Computed values

Compound  System  Functional  Remark  Result
monoclinic (P21/c) ZrO2 with Sr on 3.12% of the cation sites and compensating vacancies on 1.56% of the O sites  clamped to the polar phase's (001) plane at +1% biaxial strain, in its own lowest orientation, one quasi-random Zr31SrO63 cell  r2SCAN+rVV10  not checked against measurements  theoretical energy gap (counting any defect levels) 4.14 eV
antipolar orthorhombic (Pbca) HfO2 with Si on 12.5% of the cation sites, with the dopants filling adjacent cation planes in turn, normal to the polar phase's a axis  unstrained Hf28Si4O64 supercell  HSE06 on r2SCAN+rVV10 geometries  not checked against measurements  theoretical energy gap (counting any defect levels) 5.46 eV
HfO2:Sm (Pca2₁, 6.25% cation-site substitution, 1.56% of O sites vacant for charge balance)  0 GPa, one Hf30Sm2O63 quasirandom supercell, spatially uniform +P to −P switching, cross-plane oxygen motion through Pbcm  HSE06 on r2SCAN+rVV10 geometries  4f levels left out  theoretical energy gap (at the transition state) 4.87 eV
antipolar orthorhombic (Pbca) Hf0.5Zr0.5O2 with Mg on 3.12% of the cation sites and compensating vacancies on 1.56% of the O sites  clamped to the polar phase's (111) plane at -3% biaxial strain, in its own lowest orientation, one quasi-random Zr16Hf15MgO63 cell  HSE06 on r2SCAN+rVV10 geometries  not checked against measurements  theoretical energy gap (counting any defect levels) 5.51 eV